In2MnNiO6 (space group P21/c), (010) surface, 10.6 Å film by DFT-r2SCAN => E_vac − E_VBM 6.2 eV
Ca2RhPt3Sn4 (space group P-4m2), neutral Ca vacancy defect, supercell size: 30 atoms by HISS => density of states within about 0.4 eV of the Fermi energy 0.335 states/eV per atom
Cu3SiTe4 (space group I-42m), neutral Te vacancy, 32-atom cell, from the pure elements by r2SCAN+SOC (remark: doubtful: it includes the strain energy of another functional's geometry) => ΔEf 2.4 eV
Yb6O6SeS2 (space group P-31m) by DFT-PBEsol => Poisson's ratio from the Hill-averaged bulk and shear moduli 0.266, longitudinal wave velocity of the polycrystalline aggregate 5.085 km/s, shear sound speed (polycrystalline) 2.871 km/s, Debye temperature from elastic wave velocities 382.8 K
Hf6HgPb2 (space group P-62m) by r2SCAN+rVV10 => formation energy per atom -0.1 eV atom⁻¹
MgSc5Ni4 (space group P4/mmm) by DFT-r2SCAN => lattice constant a 3.180 angstrom, c lattice constant 17.01 angstrom, theoretical density 4.670 g/cc, average nearest-neighbor distance 2.758 angstrom, shortest interatomic distance d_min 2.686 angstrom
roquesite (CuInS2), vanadium atom occupying an In lattice site, 1-in-8 replacement by DFT-PBEsol => calculated HOMO-LUMO gap 0.000 eV
TaPd3 (space group P2_1/m), Cu atom occupying a Pd lattice site (site 4 of 4), 1-in-24 replacement by DFT-HSE06 (remark: doubtful: it includes the strain energy of another functional's geometry) => energy of substitution 0.9 eV
CaCo4In6(001) slab (space group I-42m), t_film = 4.8 Å by HISS (remark: doubtful: it includes the strain energy of another functional's geometry) => E_surf 1.0 J/m²
YAu8Al2 (space group C2/m), Zr substituting for Y, 1 in 4 by BLYP (remark: doubtful: it includes the strain energy of another functional's geometry) => energy of substitution 1.6 eV
CdHgZnS3 (space group C2) by DFT-r2SCAN => volume 21 Å³ per atom
Ag3AsS4(100) slab (space group Pmn2_1), t_film = 7.7 Å by HISS => calculated E_gap 3.2 eV
ordered Ga0.5Al0.5P0.75Sb0.25 (space group Amm2), Sn atom occupying a Sb lattice site, 1-in-4 replacement by DFT-PBEsol (remark: doubtful) => M_tot per cell 0.247 Bohr magnetons, largest local magnetic moment (spin contribution) 0.037 Bohr magnetons
CsCl-type RhAl, Bi atom occupying an Al lattice site, 1-in-16 replacement by PET-MAD-S 1.6 (machine-learned potential) => energy of substitution 4.5 eV
WMoPt4, (110) film, about 8 Å thick, with Fe for the outermost Mo by DFT-r2SCAN (remark: doubtful) => workfunction 5.1 eV
ScFeIrRh (space group F-43m), (110) surface, 4.4 Å film by BEEF-vdW (remark: doubtful: it includes the strain energy of another functional's geometry) => E_surf 1.6 J/m²
CoTi2S4(001) slab (space group C2/m), t_film = 5.1 Å by DFT-HSE06 => calculated E_gap 0.0 eV
CoNi2InSb (space group P-6m2), Cd atom occupying an In lattice site, 1-in-6 replacement by MACE-MPA-0 (machine-learned potential) => energy of substitution 0.7 eV
Sc4PdGa3 (space group Pmm2), Hf substituting for Sc (next to 7 Ga), 1 in 16 by r2SCAN+SOC (remark: doubtful: it includes the strain energy of another functional's geometry) => energy of substitution 0.5 eV
CaMg5Sc4 (space group P4/mmm), Lu atom occupying a Sc lattice site (next to 8 Mg and 6 Sc), 1-in-16 replacement by DFT-r2SCAN => density of states within about 0.4 eV of the Fermi energy 0.947 states/eV per atom
Sc4Ru3Co(100) slab (space group I4/mmm), t_film = 11.1 Å by DFT-r2SCAN => average nearest-neighbor distance 2.682 angstrom, z_max − z_min of the slab's atomic positions 8.889 angstrom, shortest interatomic distance d_min 2.595 angstrom
Pt3TeS4Se (space group R3), atomically thin sheet, 1-layer by HSE06+D3 => calculated minimum direct band gap 2.309 eV
Sc4Ge3 (space group I-43d), Si atom occupying a Ge lattice site, 1-in-12 replacement by LAK (remark: doubtful: it includes the strain energy of another functional's geometry) => energy of substitution 0.2 eV
Fe2Ru3Co4Ni (space group Pm) by MACE-MPA-0 (machine-learned potential) => volume 12 Å³ per atom
NbAs2 (space group C2/m), Zr atom occupying a Nb lattice site, 1-in-16 replacement by MS1 (remark: doubtful: it includes the strain energy of another functional's geometry) => energy of substitution -0.5 eV
Nb3MoCN2 (space group Immm), (100) surface, 10.9 Å film by DFT-HSE06 => calculated E_gap 0.0 eV
Ta2Fe3Sn (space group P63/mmc), neutral Sn vacancy, 36-atom cell by PBEsol+DMFT => maximum long-time d-shell magnetic moment in the paramagnetic phase 1.424 Bohr magnetons, max. instantaneous d moment 2.196 Bohr magnetons
Ag2Cu3 (space group P42/m), neutral Ag vacancy, 30-atom cell by HSE12 => density of states within about 0.4 eV of the Fermi energy 0.224 states/eV per atom
Ag11CuSn3Sb (space group Pmm2), neutral Ag vacancy (site 6 of 6), 32-atom cell, from the pure elements by SevenNet-l3i5 (machine-learned potential) => ΔEf 0.3 eV
WTi3O8 (space group Pmm2), neutral O vacancy defect (site 4 of 6), 24-atom supercell, referenced to the pure elements by DFT-HSE06 (remark: doubtful: it includes the strain energy of another functional's geometry) => ΔEf 4.9 eV
ScSb3Se4Te2, atomically thin sheet by DFT-PBEsol (remark: doubtful) => electron affinity 4.8 eV
Zr2AuZn (space group P4/mmm) by PET-MAD-S 1.6 (machine-learned potential) => formation energy per atom -0.4 eV atom⁻¹